DFT results

DFT-HSE06 run on AlGaGe4Sb2 (I-4) (remark: doubtful) finished: electron band mass = 0.13 m_0
DFT-HSE06 run on Sr3NiAl3Ge2 (P31m), neutral Ge vacancy, 27-atom cell, from the pure elements (remark: doubtful: it includes the strain energy of another functional's geometry) finished: defect formation energy = 0.65 eV
DFT-HSE06 run on La2WMoC3 (Cm), (010)-oriented surface, 8.5 Å film (remark: doubtful: it includes the strain energy of another functional's geometry) finished: E_surf = 1.63 J/m^2
DFT-HSE06 run on Ti4WGe3 (I4/mcm) (remark: doubtful: it includes the strain energy of another functional's geometry) finished: formation energy = -0.64 eV per atom
DFT (LDA) run on Cu2CdO4 (I41/a) finished: formation energy = -0.88 eV per atom
optB88-vdW run on NbTe5 (Cmcm), substitutional Sb impurity at the Nb site (Sb_Nb), 1 in 6 finished: mean density of states in a window of roughly ±0.4 eV centred on E_F = 0.426 states/eV per atom
DFT-r2SCAN run on MgScPtAu (F-43m), (110)-oriented surface, 11.5 Å film finished: average nearest-neighbour interatomic distance = 2.758 Å, distance between the top and bottom atomic planes of the slab = 9.407 Å, shortest interatomic distance d_min = 2.653 Å
DFT-HSE06 run on ZrVO4F (C2/m) finished: calculated maximum gap around the Fermi energy = 4.274 eV, calculated HOMO-LUMO energy gap ΔE_HL = 4.274 eV
HSE06@PBE run on Rb2SiF6 (Fm-3m), (110)-oriented surface, 8.9 Å film finished: calculated minimum vertical band gap = 8.633 eV
DFT-HSE06 run on Hg2Zn3SeS2Te2 (Cm) finished: formation energy = -0.54 eV per atom
DFT-HSE06 run on MnFeNi6 (P4/mmm) finished: mean density of states in a window of roughly ±0.4 eV centred on E_F = 0.203 states/eV per atom, DOS spin polarization near E_F = 5.58 %, largest local spin magnetic moment μ_spin = 3.945 μB
DFT-PBEsol run on Eu2H3Br (P-3m1), neutral He interstitial, 24-atom cell finished: total spin magnetic moment of the cell = 56 μB, largest local spin magnetic moment μ_spin = 6.633 μB